crystal & case & functional & remark & harmonic wavenumber [cm-1] \\
\hline
(101)-oriented alpha-cristobalite SiO$_{2}$ with 4.9 Q3 Si-OH surface sites per nm² & band of the Si-O stretch of O bonded to Hf and Si (mixed with the Hf-O stretch of O bonded to Hf and Si; one mode per cell) at the reacting site after the step O-HfI3* + H2O → O-HfI2(OH)* + HI (earlier: HfI4 binds at O-H and loses I as HI), A$_{cell}$ = 1.6 nm² & rev-vdW-DF2 & such values missed their lab check in r2SCAN+rVV10; the product may have lower forms & 981 \\